Simulation summary

1. interstitial H near the interface of amorphous Al2O3 on SnO(001), 0.0 Å into the SnO layer from interface 1, coordination 1 O (q = +1) and 1 Sn (q = -1): HSE06+D3(BJ) (remark: one site in one model; the H stays a proton, with its electrons on the stack's own atoms; this method missed its lab check) isotropic Sn-119 hyperfine coupling of the atom with the most spin (charge state 0) 593.4 MHz